| formula | symmetry | system | method | remark | ¹⁷O A_iso [MHz] | electron–nuclear dipolar coupling constant T for ¹⁷O (A∥ = A_iso + 2T) [MHz] |
|---|---|---|---|---|---|---|
| orthorhombic HfO2 | Pca21, orthorhombic | strontium atom occupying a hafnium lattice site paired with a strontium atom occupying a hafnium lattice site (Sr_{Hf}–Sr_{Hf}), charge 0, spin 1, about C1 symmetry, nucleus: O with 3 Hf at 2.12 to 2.22 Å and 1 O at 2.23 Å, 5.15 Å from the atom with the most spin | r2SCAN on HSE06 geometries | the electron may be partly the host's own; in a test radical the isotropic part was over 25% off the all-electron value | -39.1 | -35.4 |